(2-1-12)-oriented Ni6Sc2O9 surface (space group P-31m) by r²SCAN -> ionization energy 4.74 eV
(001)-oriented Na6WSiS8 surface (space group I-4) by r²SCAN -> surface energy 0.27 J/m²